According to rev-vdW-DF2, the band of the bend of OH bonded to Al and Si (one mode per cell) at the reacting site after the step O-SiMe3* + AlCl3 → O-AlCl2* + SiMe3Cl (earlier: SiMe3(NMe2) binds at O-H and loses NMe2 as HNMe2) on α-cristobalite SiO2(101) surface with 4.9 single silanol groups per nm² (1.6 nm² cell) (remark: not checked against measurements; the product may have lower forms) has an infrared intensity per cell for polarization perpendicular to the surface of 71 km/mol.

According to DFT-PBEsol, the band of the scissor of NH2 bonded to Si (2 modes per cell) at the reacting site before the step N-H* + SiMe3Cl → N-SiMe2Cl* + CH4 on β-phase Si3N4 (0001) surface with areal densities of 6.0 NH2/nm² and 6.0 NH/nm² (1.5 nm² cell) (remark: not checked against measurements; rough, from few k-points) has an in-plane infrared intensity Ix + Iy per cell of 14 km/mol.

According to rev-vdW-DF2, the band of the scissor of CH2 bonded to C and N (mixed with the antisymmetric deformation of CH3 bonded to C; antisymmetric deformation of CH3 bonded to N; 2 modes per cell) at the reacting site after the step Si-H* + Hf(NEtMe)4 → Si-Hf(NEtMe)3* + HNEtMe on Si(100)-(2×1), with one H on each dimer atom (1.2 nm² cell) (remark: not checked against measurements; the product may have lower forms) has an infrared intensity per cell for polarization perpendicular to the surface of 1.9 km/mol.

At the DFT-PBEsol level, the band of the bend of OH bonded to two Zn (one mode per cell) at the reacting site before the step O-H* + SiH3(NiPr2) → O-SiH3* + HNiPr2 on amorphous InGaZnO4 surface with 6.9 OH groups per nm² (1.2 nm² cell) (remark: not checked against measurements; one small patch, and a learned potential made the glass; rough, from few k-points) shows an in-plane infrared intensity Ix + Iy per cell of 160 km/mol.